Simulation summary

Mn₇FeO₁₀Cl₃ (space group Fm3̄m, no. 225) by r²SCAN+U -> mean Bader basin volume (Mn) 9.2 Å³, mean Bader basin volume (Fe) 7.7 Å³, mean Bader basin volume (O) 12.9 Å³, mean Bader basin volume (Cl) 27.7 Å³
CdAlCrO₄ (space group P4₁22, no. 91) by r²SCAN+U -> mean Bader basin volume (Cd) 15.8 Å³, mean Bader basin volume (Al) 3.3 Å³, mean Bader basin volume (Cr) 8.1 Å³, mean Bader basin volume (O) 12.3 Å³
PuPdGa (space group P6₃/mmc, no. 194) by r2SCAN meta-GGA -> mean Bader basin volume (Pu) 20.7 Å³, mean Bader basin volume (Pd) 22.0 Å³, mean Bader basin volume (Ga) 17.7 Å³
V₂IrGa (space group Immm, no. 71) by r2SCAN meta-GGA -> mean Bader basin volume (V) 10.9 Å³, mean Bader basin volume (Ir) 20.3 Å³, mean Bader basin volume (Ga) 12.6 Å³